Simulation summary

With ωB97X-D3(BJ), we obtain for gaseous YI⁺ (doublet, cation of: yttrium monoiodide) a zero-point energy of 0.018 eV and a harmonic wavenumber of 288 cm-1. With ωB97X-D3(BJ), we obtain for gaseous ZnH⁺ (singlet, cation of: zinc monohydride) a zero-point energy of 0.121 eV and a harmonic wavenumber of 1956 cm-1.